| Compound | Symmetry | Method | Remark | Conduction-band effective mass [mₑ] |
|---|---|---|---|---|
| Al4GaB3As8 | Cm | r2SCAN | - | 0.16 |
| C10H10F2CdN6O2 | P-1 | HSE06+D3(BJ) | doubtful | 3.04 |